Computed values

| Formula | Space group | System | Theory | S (600 K, doping 1e+18 cm⁻³) [μV K⁻¹] | S (600 K, doping 1e+19 cm⁻³) [μV K⁻¹] | S (600 K, doping 1e+20 cm⁻³) [μV K⁻¹] |
|---|---|---|---|---|---|---|
| KAlF4 | No. 123 | CB electrons | r2SCAN with spin–orbit coupling | -507 | -311 | -134 |